Calculated properties

c-[C(C(C)(CH<sub>3</sub>))CHCC(CH<sub>2</sub>)CHCH]* → c-[C(C(C)(CH<sub>3</sub>))CCC(CH<sub>2</sub>)CHCH]* + H* on Ru(0001) by rev-vdW-DF2 -> C–H distance in the transition state, breaking bond 1.49 Å, ν<sub>imag</sub> of the transition state (magnitude, slab frozen) 765 cm^-1, q<sub>ads</sub>(TS), net Bader charge -1.09 e, E<sub>ZPE</sub>(TS) − E<sub>ZPE</sub>(IS) -0.09 eV
surface reaction HCN_ads → CN_ads + H_ads on single-crystal Ir(111) by rev-vdW-DF2 -> C–H distance in the transition state, breaking bond 1.32 Å, ν<sub>imag</sub> of the transition state (magnitude, slab frozen) 492 cm^-1, q<sub>ads</sub>(TS), net Bader charge -0.50 e, E<sub>ZPE</sub>(TS) − E<sub>ZPE</sub>(IS) -0.16 eV
C<sub>6</sub>H<sub>6</sub>(ad) → cyclo-CCHCHCHCHCH(ad) + H(ad) on molybdenum (110) by rev-vdW-DF2 -> C–H distance in the transition state, breaking bond 1.68 Å, ν<sub>imag</sub> of the transition state (magnitude, slab frozen) 1071 cm^-1, q<sub>ads</sub>(TS), net Bader charge -1.14 e, E<sub>ZPE</sub>(TS) − E<sub>ZPE</sub>(IS) -0.17 eV
the reaction CH3NC(CH3)NCH* → CH3NC(CH3)NC* + H* on Al/Ni-terminated NiAl(110) by rev-vdW-DF2 -> C–H distance in the transition state, breaking bond 1.64 Å, ν<sub>imag</sub> of the transition state (magnitude, slab frozen) 764 cm^-1, q<sub>ads</sub>(TS), net Bader charge -1.72 e, E<sub>ZPE</sub>(TS) − E<sub>ZPE</sub>(IS) -0.14 eV
reaction Rh(MeCp)* + O* → Rh(cyclo[C(CH2)CHCHCHCH])* + OH* on Rh(111) by rev-vdW-DF2 (remark: the barrier may be too low, as DFT didn't follow the whole path) -> C–H distance in the transition state, breaking bond 1.62 Å, H–O distance in the transition state, forming bond 1.07 Å, ν<sub>imag</sub> of the transition state (magnitude, slab frozen) 206 cm^-1, q<sub>ads</sub>(TS), net Bader charge -0.34 e, E<sub>ZPE</sub>(TS) − E<sub>ZPE</sub>(IS) -0.12 eV